Calculated properties

[r2SCAN] Al2 Co1 Cu1 Ru1 (P4mm): DOS within ~0.2 eV of EF = 0.661 states/eV per atom
[SOGGA11] HfNbSe2Te2 (C2/m), -0.5% biaxial strain in the (100) plane: DOS within ~0.2 eV of EF = 0.481 states/eV per atom
[r²SCAN-L] Al4N2AsSb (Pmm2), -2% biaxial strain in the (100) plane: DOS within ~0.2 eV of EF = 0.250 states/eV per atom
[LDA] Bi1 Cu1 (Pmma), +2% biaxial strain in the (001) plane (remark: doubtful): DOS within ~0.2 eV of EF = 0.361 states/eV per atom